Simulation summary

Sc₃Au₂ (P4/mbm) | r2SCAN meta-GGA | optical reflectivity R at 450 nm: 35 % | optical reflectivity R at 550 nm: 52 % | optical reflectivity R at 633 nm: 61 % | optical reflectivity R at 650 nm: 62 %
Y3Ni2Zn9 (Immm) | r2SCAN meta-GGA | optical reflectivity R at 450 nm: 57 % | optical reflectivity R at 550 nm: 56 % | optical reflectivity R at 633 nm: 63 % | optical reflectivity R at 650 nm: 64 %